| compound | case | theory | remark | result |
|---|---|---|---|---|
| bare Ir(111) | C atom (bonded to 2 H and 2 C; one of 2 alike) of intact adsorbed (1,3-cyclohexadiene)(methylcyclopentadienyl)iridium, coverage 0.98 per nm² | r2SCAN on r2SCAN+rVV10 geometries | partly dissociated, with a bond stretched by over 18% | atoms-in-molecules (AIM) charge on C in the ground state 0.07 e |
| β-Si3N4(0001) with 6.0 NH2 and 6.0 NH per nm² | C atom (in C2H4O; bonded to H, O and C, and to N of the surface) of reacted MeCHO (turned into C2H6NO (with NH2 from the slab, on Si)), coverage 0.67 per nm² | r2SCAN on r2SCAN+rVV10 geometries | other products may be lower | atoms-in-molecules (AIM) charge on C in the ground state 0.94 e; net Bader charge of the core-ionized carbon atom, core-hole charge included -0.24 e; adsorbate's uptake of Bader electrons in response to core ionisation (overstates the charge transfer) 0.74 |
| adsorbate-free Si(100) with buckled Si-Si dimers in a p(2×2) arrangement | C atom (in C2H6N; bonded to 3 H and N; one of 2 alike) of the adsorbed product of the step SiMe3(NMe2) → SiMe3* + NMe2*, θ = 0.85 nm⁻² | r2SCAN on r2SCAN+rVV10 geometries | the product may have lower forms | atoms-in-molecules (AIM) charge on C in the ground state 0.37 e; net Bader charge of the core-ionized carbon atom, core-hole charge included -0.76 e; adsorbate's uptake of Bader electrons in response to core ionisation (overstates the charge transfer) 0.13; spread of the C 1s initial-state shifts across like atoms (highest minus lowest) 0.13 eV |
| SiO₂ (amorphous, 4.1 surface OH per nm²) | C atom (in C6H15O3Si; bonded to 2 H, O and C; one of 3 alike) of the adsorbed product of the step O-H* + Si(OEt)4 → O-Si(OEt)3* + EtOH, θ = 0.69 nm⁻² | r2SCAN on r2SCAN+rVV10 geometries | one small patch, and a learned potential made the glass; the surface is metastable, as it has a lower form; the product may have lower forms | atoms-in-molecules (AIM) charge on C in the ground state 0.52 e; net Bader charge of the core-ionized carbon atom, core-hole charge included -0.55 e; adsorbate's uptake of Bader electrons in response to core ionisation (overstates the charge transfer) 0.06; spread of the C 1s initial-state shifts across like atoms (highest minus lowest) 0.29 eV |